Computed values

Calculations on gaseous Zn(SH)2⁻ (doublet, anion of: bis(sulfanyl)zinc) with ωB97X-D3(BJ) yield a charge on the Zn atom from Hirshfeld population analysis (HPA) of -0.05 e, a stockholder (Hirshfeld) charge on each SH fragment of -0.47 e, a Hirshfeld spin population on the Zn atom of 0.77 and a Hirshfeld spin population on each sulfanyl ligand of 0.10.